Calculated properties

ordered Sc0.4Ga0.2Al0.4N [C2/m, No. 12], on the lattice of Sc2InAl2N5 | PBE | CBM effective mass: 0.49 m_0
NbMoN2 [P-3m1, No. 164] | LDA | lowest zone-centre optic mode frequency (negative when imaginary): 203.0 cm^-1
CrF3 [R-3c, No. 167], spins alternating (0001) planes | PBEsol | max. atomic spin moment ms: 2.631 Bohr magnetons | energy referenced to the state obtained from a ferromagnetic (FM) initial guess: -7.02 meV per Cr atom; vs experiment: CrF3 (R-3c): ordered moment 3 μB (for Cr, 4.2 K)
ordered Ge0.25Si0.75O2 [P321, No. 150] | PBE | calculated bandgap energy: 4.5 eV
GeScBiTe4 [Cmme, No. 67] | LDA (remark: doubtful: it includes the strain energy of another functional's geometry) | energy per atom referenced to the I-4m2 atomic arrangement: -7.270 meV per atom
zinc-blende AlAs | GW (G0W0@LDA) | calculated bandgap energy: 1.9 eV; vs experiment: band gap 2.16 eV (approximate)
ordered PbZnS1.5Te0.5 [P3m1, No. 156] | PBE | D_calc: 5.496 g/cc | mean nearest-neighbour distance: 2.613 Å | lattice parameter a: 4.040 Å | cell parameter along the c axis: 16.43 Å | ⟨dNN⟩ (Pb site, 4-fold coordination): 2.994 Å
Y2Hf2O5Se2 [I4/mmm, No. 139], at 4 GPa | r²SCAN | CBM effective mass: 0.51 m_0